Simulation summary

[harmonic transition-state theory on r2SCAN+rVV10//rev-vdW-DF2] reaction Ni(iPr-amd)2* → Ni(CH3CH(CH3)NC(CH3)NC(CH3)CH3)(iPr-amd)* + H* on Ni-terminated δ-Ni2Si(100) (axes b < a < c), iPr-amd: N,N'-diisopropylacetamidinate (remark: the same calculation in rev-vdW-DF2 missed its lab check on barriers; the barrier may be too low, as DFT didn't follow the whole path): decadic logarithm of the forward rate coefficient in s⁻¹ at 200 °C = 4.2, decadic logarithm of the forward rate coefficient in s⁻¹ at 300 °C = 5.7, decadic logarithm of the forward rate coefficient in s⁻¹ at 400 °C = 6.7, log10 of the reverse rate constant in s⁻¹ at 300 °C, per site at unit coverages = -1.7, reactive sticking coefficient at 300 °C (log10) = 0.0